Computed values

We ran DD-PBE0 on HSE06 geometries on the (F_i + Cl_C) complex in 4H-silicon carbide (space group #186) (4H polytype, charge +1, spin 1/2, on the hexagonal site of C, about C1 symmetry, nucleus: Si with 4 C at 1.87 to 1.91 Å, 3.13 Å from the atom with the most spin) (remark: the isotropic part lacks core polarization) and found that its isotropic part of the ²⁹Si hyperfine tensor is -29.6 MHz and its axial component b of the ²⁹Si hyperfine tensor (A∥ = a + 2b) is -2.01 MHz.